[Ru(NH₃)₆]²⁺ dissolved in water, octahedral structure, 2S + 1 = 1
functional: B3LYP-D4/C-PCM with 12 explicit outer waters
mean coordination bond length ⟨Ru–NH3⟩: 2.153 Å
number of solute–H···OH₂ hydrogen bonds to the outer waters: 6
number of H-bonds accepted by the solute from the outer waters: 0.00